intermetallic Ru₃Al₂Co₇ (No. 156)
functional: PBEsol+DMFT
max. long-lived d moment (PM state): 0.819 μB
largest unscreened (instantaneous) d-shell local moment: 1.638 μB
quasi-particle mass in units of the bare band mass: 1.863